formula & space group & theory & remark & ΔH_mix relative to Sb2SnSe5 (P1) and Sb2SnTe5 (P1) [meV per atom] \\
\hline
Sb2SnTeSe4 & P1 & r2SCAN meta-GGA & doubtful: it includes the strain energy of another functional's geometry & 8.423 \\